r²SCAN+rVV10 gives a (10-10) slab of 2H-AlP (13.4 Å thick) a surface energy of 1.04 J/m2.